First-principles data

When CsCoNp₂S₄ (space group Cmcm, No. 63) is calculated with DFT-r2SCAN, the volume is 25.3 Å^3/atom.
We ran DFT-r2SCAN on V₂Ni₆Ir (space group C2/m, No. 12) and found that its average Bader volume per V atom is 9.0 Å³, its average Bader volume per Ni atom is 11.2 Å³ and its average Bader volume per Ir atom is 16.8 Å³.
When Sr₃MnHf₂O₉ (space group P3̄m1, No. 164) is calculated with r2SCAN+U, the formation energy is -3.33 eV atom⁻¹.
We ran r2SCAN+U on Cs₂TlV₃F₁₂ (space group P1̄, No. 2) and found that its volume is 17.2 Å^3/atom.
We ran DFT-r2SCAN on NaAuSe₂ (space group P2₁/c, No. 14) and found that its K/G is 2.07, its speed of sound (longitudinal) is 2.72 km/s, its transverse sound velocity is 1.48 km/s, its average elastic wave velocity v_m is 1.65 km/s, its Debye temperature θ_D is 169 K and its minimal lattice thermal conductivity (k_min) is 0.38 W/(m K).
When LaB2C (space group Pbam) is calculated with DFT-r2SCAN, the mean imaginary part of the interband dielectric function from 800 to 2500 nm is 23.
When La3Mg2Ag3In (space group Amm2) is calculated with DFT-r2SCAN, the distance between the nearest magnesium and silver atoms is 2.86 Å, the distance between the nearest silver and indium atoms is 2.97 Å and the distance between the nearest lanthanum and silver atoms is 3.22 Å.
We ran DFT-r2SCAN on Ti₈In₄BN₃ (space group P3̄m1, No. 164) and found that its electron occupation of the 3d subshell per titanium atom is 2.7, its occupied Ti 3d band centre relative to E_F is -2.27 eV, its electron occupation of the 5s subshell per indium atom is 1.2, its occupied In 5s band centre relative to E_F is -5.74 eV, its electron occupation of the 5p subshell per indium atom is 2.3 and its occupied In 5p band centre relative to E_F is -3.07 eV.
We ran DFT-r2SCAN on Ta₈Co (space group I4/mmm, No. 139) and found that its worst-axis resistivity scaling figure of merit ρ_0 × λ is 13.6 ×10⁻¹⁶ Ω m² and its spin polarization of the current is -14 %.
We ran DFT-r2SCAN on Mg₃AgIn₂ (space group P4/mmm, No. 123) and found that its G-modulus is 9.9 GPa, its modulus of elasticity is 28.1 GPa, its Poisson's ratio is 0.41, its mass density is 5.37 g/cc, its bulk modulus B is 52.2 GPa and its universal anisotropy is 7.4.
We ran r2SCAN+rVV10 on C₅H₄NO₃PSn (space group P2₁/c, No. 14) and found that its calculated band gap is 3.07 eV.
When Ta2Te3 (space group P21/m) is calculated with r2SCAN+rVV10, the bulk elastic modulus is 39 GPa.
We ran r2SCAN+rVV10 on La₃Se₂S (space group Immm, No. 71) and found that its volume is 27.1 Å^3/atom.
We ran DFT-HSE06 on CeTaN2S (space group P4mm) and found that its calculated band gap is 0.97 eV.
When CaCuAu (space group P6̄m2, No. 187) is calculated with DFT-r2SCAN, the density of states at the Fermi level with spin-orbit coupling is 0.39 per eV per atom.
We ran DFT-r2SCAN on Fe₄Ir₁₅Pd (space group P4/mmm, No. 123) and found that its density of states at the Fermi level with spin-orbit coupling is 0.96 per eV per atom.